Computed values

## Ir2 Mg1 Zn5 (P4/mmm)
the RPA on the bulk modulus (on r2SCAN's orbitals) results
random phase approximation (RPA) bulk modulus B: 140 GPa

## osbornite (titanium nitride)
the RPA on the bulk modulus (on r2SCAN's orbitals) results
random phase approximation (RPA) bulk modulus B: 284 GPa
measured: bulk modulus 277 GPa

## Hf2TaWTc3Zn (P4mm)
the RPA on the bulk modulus (on r2SCAN's orbitals) results
random phase approximation (RPA) bulk modulus B: 207 GPa

## YPt4In (F-43m)
the RPA on the bulk modulus (on r2SCAN's orbitals) results
random phase approximation (RPA) bulk modulus B: 189 GPa